Simulation summary

Compound; Symmetry; measured; Method; Remark; Theoretical band gap [eV]
orthorhombic Lu5Pd4Si6; Immm; -; DFT-r2SCAN; -; 0.00
rhombohedral Tl2ZrI6; R-3; -; DFT-HSE06; -; 2.51
AgMg2GaTe4; I-4; -; DFT-HSE06; -; 1.93
tetragonal SrAgTeF; P4/nmm; -; r²SCAN+rVV10; -; 1.86
defect chalcopyrite HgIn2Te4; I-4; band gap 0.86 eV (defect chalcopyrite (uncertain), 298 K); DFT-HSE06; -; 1.31
orthorhombic TbCuZn2; Cmcm; -; DFT-r2SCAN; 4f levels left out; 0.00
BiInO3; Pna21; -; DFT-HSE06; -; 4.15
trigonal Zr3TeCl7; P3m1; -; DFT-HSE06; -; 1.11